| Crystal | experimental value | Functional | Valence offset (film less substrate) [eV] | Conduction offset (film less substrate) [eV] |
|---|---|---|---|---|
| P63mc GaN(10-10) on R-3c Ga2O3(10-11), fit 2 | the interface of GaN with Ga2O3: valence band offset 1 eV (GaN's edge is the higher, electron-beam evaporated Ga2O3, XPS), conduction band offset 0.3 eV (Ga2O3's edge is the higher, electron-beam evaporated Ga2O3, XPS) | r²SCAN+rVV10 with HSE06 band edges | 1.94 | 0.505 |